Simulation summary

chalcopyrite AgInTe2 / HSEsol / formation energy: -0.4 eV per atom [experimental value: formation enthalpy = -123 kJ/mol]